At the DFT (r2SCAN) level, NaP7 (space group I41/acd) shows an incompressibility of 18 GPa.

At the DFT (r2SCAN) level, LaIrCuZn (space group R3m) shows an incompressibility of 91 GPa.

According to DFT (r2SCAN), Ca2PdPt3Ga4 (space group P-4m2) has an incompressibility of 107 GPa.

According to DFT (r2SCAN), Ba2PdIn2 (space group C2/m) has an incompressibility of 31 GPa.